Computed values

When V_Si in beta-carborundum (3C polytype, charge +1, spin 1/2, about C2v symmetry, nucleus: Si with 4 C at 1.87 to 1.90 Å, 3.72 Å from the atom with the most spin, mean of 2 alike) is calculated with PBEsol on HSE06 geometries (remark: a lower, rearranged state exists; the state is in doubt; may be spin-contaminated; the isotropic part lacks core polarization), the ²⁹Si Fermi contact term is -3.17 MHz and the axial component b of the ²⁹Si hyperfine tensor (A∥ = a + 2b) is -0.41 MHz. When Pt_Al in nickel monoaluminide in Pm-3m, cubic is calculated with LAK + defect scattering theory (remark: not checked against measurements), the Δρ0/c in the dilute limit is 6.17 μΩ cm per at.%.